First-principles data

crystal  system  functional  remark  ⁷¹Ga quadrupole coupling C_Q (eQV_zz/h) [MHz]
non-crystalline InGaZnO4  Ga atom (bonded to 4 O; 2.66 Å from the defect) at interstitial H (charge +1; as a hydroxyl; nearest metals In at 2.4 Å, Zn at 2.5 Å, Zn at 2.6 Å, In at 2.6 Å and Ga at 2.7 Å)  LAK on r²SCAN geometries  such values missed their lab check; a learned potential made the glass  -10.5